First-principles data

r²SCAN predicts that SrMg5Zn2 (Immm) has a Zn 3d electron count per atom (filled states) of 10 and a mean energy of the filled zinc 3d states measured from the Fermi level of -7.38 eV.
r²SCAN+rVV10 predicts that Ba2AsN2 (C2/m, No. 12) has a Ba 5p electron count per atom (filled states) of 6.0, a mean energy of the filled barium 5p states measured from the valence band edge of -13.27 eV, an As 4s electron count per atom (filled states) of 1.8, a mean energy of the filled arsenic 4s states measured from the valence band edge of -8.80 eV, an As 4p electron count per atom (filled states) of 4.8 and a mean energy of the filled arsenic 4p states measured from the valence band edge of -0.83 eV.
r²SCAN predicts that Ca11Re4O24 (I4_1, No. 80) has a Re 5d electron count per atom (filled states) of 3.9, a mean energy of the filled rhenium 5d states measured from the Fermi level of -6.93 eV, an O 2p electron count per atom (filled states) of 5.1 and a mean energy of the filled oxygen 2p states measured from the Fermi level of -4.38 eV.
r²SCAN+rVV10 gives TlBiGeS3 (P21/m) a Ge 4s electron count per atom (filled states) of 1.6, a mean energy of the filled germanium 4s states measured from the valence band edge of -7.44 eV, a Ge 4p electron count per atom (filled states) of 2.1, a S 3p electron count per atom (filled states) of 4.6 and a mean energy of the filled sulfur 3p states measured from the valence band edge of -2.90 eV.
r²SCAN predicts that Sr3Al2MoO9 (P-3m1, No. 164) has an Al 3p electron count per atom (filled states) of 0.7, a mean energy of the filled aluminum 3p states measured from the valence band edge of -4.28 eV, a Mo 4d electron count per atom (filled states) of 3.4, a mean energy of the filled molybdenum 4d states measured from the valence band edge of -5.26 eV, an O 2p electron count per atom (filled states) of 5.1 and a mean energy of the filled oxygen 2p states measured from the valence band edge of -2.78 eV.
r²SCAN predicts that LaCuGa2Al (I-4m2) has a Ga 4s electron count per atom (filled states) of 1.0, a mean energy of the filled gallium 4s states measured from the Fermi level of -6.89 eV, a Ga 4p electron count per atom (filled states) of 2.4, a mean energy of the filled gallium 4p states measured from the Fermi level of -2.72 eV, an Al 3p electron count per atom (filled states) of 2.1 and a mean energy of the filled aluminum 3p states measured from the Fermi level of -3.55 eV.
r²SCAN gives Sc5HfAs6 (C2/m) a Sc 3d electron count per atom (filled states) of 1.8, a Hf 5d electron count per atom (filled states) of 2.9, an As 4s electron count per atom (filled states) of 1.6, a mean energy of the filled arsenic 4s states measured from the Fermi level of -11.28 eV, an As 4p electron count per atom (filled states) of 4.0 and a mean energy of the filled arsenic 4p states measured from the Fermi level of -3.23 eV.
r²SCAN predicts that YAlTeO6 (P-31c, No. 163) has an Y 4d electron count per atom (filled states) of 1.0, a mean energy of the filled yttrium 4d states measured from the valence band edge of -2.64 eV, an Al 3p electron count per atom (filled states) of 0.6, a mean energy of the filled aluminum 3p states measured from the valence band edge of -3.40 eV, a Te 5s electron count per atom (filled states) of 0.7 and a mean energy of the filled tellurium 5s states measured from the valence band edge of -8.84 eV.
r²SCAN gives V2CoIr2CuAl2 (P-4m2, No. 115) a Cu 3d electron count per atom (filled states) of 9.7, a mean energy of the filled copper 3d states measured from the Fermi level of -3.51 eV, an Al 3p electron count per atom (filled states) of 2.6 and a mean energy of the filled aluminum 3p states measured from the Fermi level of -4.22 eV.
r²SCAN predicts that V3Sn (Cmcm) has a V 3d electron count per atom (filled states) of 4.0, a mean energy of the filled vanadium 3d states measured from the Fermi level of -1.59 eV, a Sn 5s electron count per atom (filled states) of 1.4, a mean energy of the filled tin 5s states measured from the Fermi level of -8.43 eV, a Sn 5p electron count per atom (filled states) of 3.3 and a mean energy of the filled tin 5p states measured from the Fermi level of -3.35 eV.
r²SCAN+rVV10 predicts that C27H33N3O5 (P1, No. 1) has a C 2p electron count per atom (filled states) of 2.7, a mean energy of the filled carbon 2p states measured from the valence band edge of -5.63 eV, a H 1s electron count per atom (filled states) of 0.6, a mean energy of the filled hydrogen 1s states measured from the valence band edge of -5.82 eV, an O 2p electron count per atom (filled states) of 4.6 and a mean energy of the filled oxygen 2p states measured from the valence band edge of -4.42 eV.
r²SCAN+rVV10 gives C6H6NO6P (P2_1, No. 4) an O 2p electron count per atom (filled states) of 4.7, a mean energy of the filled oxygen 2p states measured from the valence band edge of -3.99 eV, a N 2p electron count per atom (filled states) of 1.9 and a mean energy of the filled nitrogen 2p states measured from the valence band edge of -7.24 eV.